Computed values

Formula  Case  Functional  Remark  Electric quadrupole coupling constant C_Q of the O-17 nucleus [MHz]  EFG asymmetry parameter η
amorphous phase of In-Ga-Zn-O with 3:1:1 cation stoichiometry  O atom (bonded to 3 In and 1 Zn; 3.93 Å from the defect) at interstitial H (charge -1; as a hydroxyl; nearest metals Ga at 2.5 Å, In at 2.6 Å, In at 2.7 Å, Zn at 2.8 Å and In at 2.8 Å)  DFT-r2SCAN  such values missed their lab check; a learned potential made the glass; it may ionize in a larger cell; metals trap two of the electrons, and in HSE06 such forms are almost never as stable as charge +1  1.57  0.79